formula & symmetry & system & functional & volume per atom [A^3/atom] \\
\hline
Na5Sn2 & R-3m & - & GGA-PBEsol & 26.8 \\
ordered KCaI$_{0.5}$Br$_{2.5}$ & P1, #1 & - & r2SCAN+rVV10 & 36.5 \\
ordered Sn$_{0.875}$Si$_{0.125}$ & P$\bar{4}$3m, #215 & - & r²SCAN & 33.2 \\
As$_{2}$BeMgP$_{2}$Sn$_{2}$ & P1, #1 & - & LAK & 24.2 \\
MoNW & Pmmn, #59 & - & r²SCAN & 12.0 \\
C$_{2}$Mo$_{3}$N$_{3}$Ta$_{2}$ & P3m1, #156 & - & GGA-PBEsol & 10.3 \\
ordered In$_{0.25}$Ga$_{0.75}$Se$_{0.875}$S$_{0.125}$ & P3m1, #156 & -0.5% isotropic strain within the (0001) plane & r2SCAN+D3(BJ) & 25.2 \\
Ba3MoO6 & R-3 & - & GGA-PBEsol & 17.9 \\